Computed values

Crystal	Symmetry	System	Theory	Remark	Result
AlB5P6	P-62m	at 6 GPa	PBE+D3(BJ)	-	dilatation ΔV/V -12.89 %
AgInOS	P3m1	-	PBE	-	a 3.775 Å; lattice parameter c 6.543 Å; mass per unit volume 5.569 g/cm³; mean NN distance 2.336 Å; shortest O–neighbor distance in the first coordination shell 2.236 Å; first-shell O bond distance (max.) 2.451 Å
Zn5SSe3Te	Imm2	-	PBE	-	first-shell Se bond distance (max.) 2.491 Å
In2Ga3As5	C2	-1.2% uniaxial strain along [100]	PBEsol	-	mean atomic volume 24.6 A^3/atom
TbNi2O4	Cmcm	-	PBE+U	-	mean atomic volume 10.7 A^3/atom
Ga2Al2N3As	P3m1	+3.6% shear strain between [0001] and [1-100]	PBE	doubtful: the average over energy may be far from the value at the Fermi level itself, and can even change the other way	average DOS within approximately ±0.2 eV of the Fermi level 0.114 states/eV per atom
Ga2Al2SbAs3	R3m	+3% biaxial strain in the (11-20) plane	PBEsol	-	strain perpendicular to the (11-20) plane -1.593 %
HfZrTi2O8	Cmm2	+0.5% uniaxial strain along [100]	MS2	doubtful: the result may have an error that comes from the set-up or the analysis	conduction-band effective mass 1.31 m_e